First-principles data

Task: estimate the DFT (r2SCAN) result for Ca2N2Sr [P-3m1].
Answer: m_e* 0.37 m0

Q: What does r2SCAN+rVV10 give for C2H6N2O [P2_12_12_1]?
A: The m_e* is 1.20 m0.

Q: What does r2SCAN+rVV10 give for C38H30Cl2O2P2Ru [P-1]?
A: The m_e* is 11.00 m0.

Q: What does r2SCAN+rVV10 give for AlP3Sr3 [Pnma]?
A: The m_e* is 0.40 m0.

Q: What does r2SCAN+rVV10 give for C19H14F3N3 [P-1]?
A: The m_e* is 8.90 m0.

Task: estimate the r2SCAN+rVV10 result for C5H4BaN2O5 [P-1].
Answer: m_e* 13.00 m0

Q: What does DFT (r2SCAN) give for LuNpO4 [P4/mmm]?
A: The m_e* is 2.10 m0.

Q: What does r2SCAN+rVV10 give for C4H3KO4 [Pbcm]?
A: The m_e* is 6.60 m0.

Q: What does r2SCAN+rVV10 give for Rb2HgTcCl6 [C2/m]?
A: The m_e* is 4.30 m0.

Task: estimate the DFT (r2SCAN) result for C2CaN2O2 [R3c].
Answer: m_e* 3.30 m0

Task: estimate the r2SCAN+U result for BiMoO4 [Pnc2].
Answer: m_e* 1.40 m0

Task: estimate the r2SCAN+rVV10 result for Ba5O2Sb2 [P4/mmm].
Answer: m_e* 0.30 m0

Q: What does r2SCAN+rVV10 give for Ba3PoSe2 [P-3m1]?
A: The m_e* is 0.41 m0.

Q: What does DFT (r2SCAN) give for BaO3Pu [Pm-3m]?
A: The m_e* is 2.60 m0.

Q: What does r2SCAN+U give for 8H-Ba2CrO6Ta?
A: The m_e* is 1.40 m0.

Q: What does r2SCAN+rVV10 give for Ho2K3Se6Y [C2/m]?
A: The m_e* is 0.52 m0.

Q: What does r2SCAN+rVV10 give for I6K2SmTl [R3]?
A: The m_e* is 1.20 m0.

Task: estimate the r2SCAN+rVV10 result for Br4F2Rb2Th [C2/m].
Answer: m_e* 2.20 m0

Task: estimate the r2SCAN+rVV10 result for Ca2K3NpSe6 [C2/m].
Answer: m_e* 3.80 m0

Q: What does r2SCAN+U give for MnO9S3 [Cc]?
A: The m_e* is 15.00 m0.

Q: What does DFT (r2SCAN) give for Cu3O16P4Pb3 [C2/c]?
A: The m_e* is 31.00 m0.

Task: estimate the r2SCAN+rVV10 result for C4H6CuO6 [P2_1/c].
Answer: m_e* 18.00 m0

Task: estimate the r2SCAN+rVV10 result for As4Ca5 [Cmce].
Answer: m_e* 0.83 m0

Q: What does DFT (r2SCAN) give for CuLaSSe [P2_1/c]?
A: The m_e* is 0.48 m0.